{"compound": "(111)-oriented silicon with its outermost atoms capped 1:1 by CH3", "system": "surface Si atom (bonded to C and 2 Si, and to O of the adsorbate; 1.6 Å below the adsorbate-free surface's top heavy atom) beside reacted H2O2 (split into H2O (with no bond to the surface) and O (on Si)), surface coverage 0.87 nm⁻²", "method": "r2SCAN on r2SCAN+rVV10 geometries", "remark": "other products may be lower", "ground-state partial charge on Si from Bader analysis [e]": 1.52, "Bader atomic charge q(Si) in the core-hole final state, hole charge counted [e]": 0.47}
{"compound": "argon–zirconium neutral-atom pair in isolation", "system": "state: lowest found, ratio: interaction energy / unscreened nuclear repulsion energy", "method": "scalar-relativistic r2SCAN", "remark": "not checked against measurements; r2SCAN's free Zr atom has a configuration that isn't the lowest in CCSD(T)", "screening function at r = 1 Å": 0.0128, "screening function at r = 1.1 Å": 0.00949, "screening function at r = 1.2 Å": 0.00705, "screening function at r = 1.3 Å": 0.00524, "screening function at r = 1.4 Å": 0.00391, "screening function at r = 1.5 Å": 0.00292}
{"compound": "Mo(HCl)(NH2)_ads → Mo(NH2)_ads + HCl_ads on Mo2N(001) (β phase, Mo/N surface termination)", "method": "r2SCAN+rVV10//rev-vdW-DF2", "remark": "the same calculation in rev-vdW-DF2 missed its lab check; only an estimate, as no saddle converged; further bonds break past the saddle", "forward activation barrier from the adsorbed reactant [eV]": 0.43}
{"compound": "Hf0.5Zr0.5O2 with the monoclinic P21/c structure and 6.25% cationic substitution by Sn", "system": "epitaxially strained to the (001) plane of the polar phase at +2% biaxial strain, in its own lowest-energy orientation, single Hf15Zr15Sn2O64 SQS", "method": "LDA", "remark": "not checked against measurements", "mean strain-clamped static permittivity, electronic plus ionic": 18.2, "strain-clamped static permittivity along the film normal, with both the long axis and the twofold axis in the plane of the film": 20.8, "average high-frequency dielectric constant ε∞": 5.10, "smallest eigenvalue of the static εr tensor at zero strain change": 15.3, "intermediate principal low-frequency dielectric constant at constant strain, ionic plus electronic": 18.5, "largest eigenvalue of the static dielectric tensor at fixed strain": 20.9}
{"compound": "the bcc W(110) / 7 O atoms per nm² / fcc Cu(111) junction", "system": "listed from the bottom up, matched at 14:18 surface cells, strained by up to 1.3%, each crystal's close-packed rows turned from the last one's by 6°", "method": "LAK + Landauer transport", "remark": "the same calculation in r2SCAN missed its lab check on sharp joins of pure metals; an idealized interface", "resistance–area product (RA) [fΩ m²]": 1.99, "mean electron reflection probability for incidence from the lower W [%]": 54.7, "average probability that an electron coming from the upper Cu is reflected [%]": 71.6, "Landauer conductance per unit area [×10¹⁵ S/m²]": 0.3174}
{"compound": "dissociation of adsorbed CHNH into CNH* and H* on Si-terminated NiSi2(111)", "method": "optB88-vdW//rev-vdW-DF2", "remark": "not checked against measurements", "reaction energy with each species adsorbed separately [eV]": 0.58}
{"compound": "gas-phase oxidative addition MoCp2 + Si2H6 → Mo(SiH3)2Cp2", "method": "ωB97M-V//ωB97X-D3(BJ)", "remark": "this method missed its lab check on transition metals' reaction enthalpies", "ΔH of reaction at 298 K [kJ/mol]": -175.4, "free enthalpy of reaction ΔrG at 100 °C and 1 bar [kJ/mol]": -101.8, "free enthalpy of reaction ΔrG at 200 °C and 1 bar [kJ/mol]": -82.6, "free enthalpy of reaction ΔrG at 300 °C and 1 bar [kJ/mol]": -63.5, "free enthalpy of reaction ΔrG at 400 °C and 1 bar [kJ/mol]": -44.7}
{"compound": "a-HfO2 with a surface OH coverage of 6.7 per nm²", "system": "reaction O-H* + Hf(MeCp)2Me2 → O-Hf(MeCp)Me2* + MeCpH (Hf(MeCp)2Me2 = dimethylbis(methylcyclopentadienyl)hafnium), 1.19 nm² supercell", "method": "rev-vdW-DF2//r2SCAN+rVV10", "remark": "r2SCAN+rVV10 missed its lab check on barriers; a lower path may exist; crowded by its periodic images; one patch of a glass that a learned potential made", "transition-state energy relative to the adsorbed state [eV]": 1.29, "ETS relative to the separated reactants [eV]": 0.13}
{"compound": "reaction Pt(MeCp)(CH3)* → Pt(CH3)* + (MeCp)* on Si-terminated PtSi(011) (axes b < a < c)", "method": "rev-vdW-DF2", "remark": "this method puts whole depositions too far uphill", "reaction energy with each species adsorbed separately [eV]": -0.31}
{"compound": "Pbca Hf0.5Zr0.5O2 doped with W on 12.5% of cation sites, charge-compensated by vacancies on 6.25% of cation sites", "system": "relaxed lattice parameters and positions (zero stress), one Zr14Hf12W4O64 SQS, no configurational averaging", "method": "r2SCAN+rVV10", "cell volume divided by the number of cation sites [Å^3]": 32.89}
{"compound": "adsorbed SiH2 on bare Ru(0001)", "system": "coverage 0.99 × 10¹⁴ cm⁻², molecular state", "method": "vdW-DF2", "remark": "the same calculation in r2SCAN+rVV10 missed its lab check; partly dissociated, with a bond stretched by over 18%; at best metastable, as a reacted form is lower in r2SCAN+rVV10", "adsorption energy, negative when adsorption is favourable [eV]": -3.43}
{"compound": "a-Al2O3 with a surface OH coverage of 7.2 per nm²", "system": "(3-aminopropyl)triethoxysilane adsorbed, 1.11 nm² surface unit cell, gas-phase pressure of 10 Pa", "method": "transition-state theory on r2SCAN+rVV10", "remark": "not checked against measurements; crowded by its periodic images; one patch of a glass that a learned potential made; the slab has a lower form", "log10 θeq of the intact molecule at 250 °C, neglecting reactions": 0.0}
{"compound": "silver–tungsten neutral-atom pair in isolation", "system": "lowest electronic state found, head-on collision, vs. center-of-mass energy", "method": "scalar-relativistic LDA", "remark": "not checked against measurements", "distance of closest approach at 300 eV [Å]": 0.959, "distance of closest approach at 1000 eV [Å]": 0.728, "distance of closest approach at 3000 eV [Å]": 0.536}
{"compound": "gas-phase reaction Si(OH)(OMe)3 → Si(OH)(OMe)2 + OMe", "method": "a collision-limit estimate on ωB97M(2)//PBE0-D3(BJ)", "remark": "not checked against measurements", "upper-limit estimate of log10(k∞ / s⁻¹) at T = 200 °C": -37.8, "upper-limit estimate of log10(k∞ / s⁻¹) at T = 300 °C": -27.8, "upper-limit estimate of log10(k∞ / s⁻¹) at T = 400 °C": -20.7}
{"compound": "a free-standing (001) film of 6 cation layers cut from polar orthorhombic (Pca21) ZrO2", "system": "polar axis c, with 1 × (F⁻ added on the positive face and O replaced by F on the negative face) per 27 Å² cell", "method": "one-shot HSE06 on r2SCAN+rVV10 orbitals and geometries", "remark": "not checked against measurements; the k-mesh can miss a band edge", "electron affinity from the bulk CBM at the positive polar surface [eV]": 1.74, "EA (bulk band edge, negative polar face) [eV]": 2.81}
{"compound": "gas-phase reaction CH3CH2CH2CH3 → CH3CH2CH2 + CH3", "method": "ωB97M-V//PBE0-D3(BJ) in PySCF", "remark": "not checked against measurements", "molar reaction enthalpy at 298 K [kJ/mol]": 375.1}